According to DFT-PBEsol, Pb3S2Se (space group Immm) has a Hill shear modulus of 31.45 GPa, an isotropic Young's modulus in the Voigt–Reuss–Hill (VRH) scheme of 79.88 GPa, a Poisson's ratio from the Hill-averaged bulk and shear moduli of 0.270, a longitudinal sound velocity vl (polycrystalline) of 3.535 km/s, a polycrystalline shear wave velocity of 1.984 km/s and a Debye temperature (elastic) of 220.5 K.
At the PBE0 level, hafnium disulfide (HfS2) (space group R-3m, no. 166) ([0001] axis strained uniaxially by +1%) (remark: doubtful: the step to a band edge, which was taken from another method's bands, may not hold here) shows a calculated energy gap of 2.7 eV. In experiments on unstrained HfS2 (hexagonal), the band gap is 2.0 eV (indirect).
At the DFT-PBEsol level, AgAlO2 (space group Pna21) (+1.2% shear strain between [001] and [010]) (remark: doubtful) shows an average high-frequency dielectric constant of 4.507 and a directionally averaged long-wavelength refractive index of 2.123.
At the DFT-PBEsol level, CdSnSe (space group P3m1, no. 156) (remark: without LO-TO splitting) shows an ω_max(Γ) of 139 cm^-1.
At the DFT-r2SCAN level, YAg2Zn2 (space group I4/mmm) (+2.4% biaxial strain in the (110) plane, other dimensions held) shows a lowest zone-center optical phonon frequency (negative if imaginary) of 82.57 cm^-1.
At the DFT-r2SCAN level, Lu3O4Br (space group P4/mmm, no. 123) (same cell size and shape as La3O4Br) (remark: without LO-TO splitting) shows an ω_max(Γ) of 497 cm^-1.
At the DFT (LDA) level, V2Fe (space group P-3m1, no. 164) (under an applied pressure of 2.5 GPa) shows a DOS within ~0.2 eV of EF of 0.606 states/eV per atom.
According to HSE06+D3(BJ), Mo3S5Te (space group Cm) has a calculated energy gap of 1.0 eV.
At the r2SCAN+rVV10 level, Heusler Co2MnSb (under an applied pressure of 1.5 GPa) shows a total magnetic moment per atom of 1.5 μ_B/atom.
According to SCAN+rVV10, Ba3Zn2Sb4 (space group C2/m, no. 12) has a volume per atom of 33 Å³ per atom.
At the vdW-DF3-opt2 level, Ba3InO4F (space group I4/mcm, no. 140) (remark: doubtful) shows a directionally averaged hole effective mass (harmonic mean) of 2.364 m_e.
At the r2SCAN+D3(BJ)-ATM level, Cs2Rb2OIBr (space group I4mm) shows a ΔEf of -1.7 eV/atom.
According to optPBE-vdW, Hf2Zr2SeS4Te3 (space group Pm, no. 6) has a DOS within ~0.4 eV of EF of 0.184 states/eV per atom.
According to DFT-r2SCAN, In4PAsSb2 (space group P-4m2, no. 115) (remark: without LO-TO splitting) has an ω_max(Γ) of 283 cm^-1.
At the DFT-PBEsol level, Li4CuNCl2 (space group Immm, no. 71) shows a calculated lowest direct band-gap energy E_dir of 1.097 eV.
According to DFT-r2SCAN, Al5P2As3 (space group I-4m2, no. 119) (under an applied pressure of 3 GPa) has a volume per atom of 21 Å³ per atom.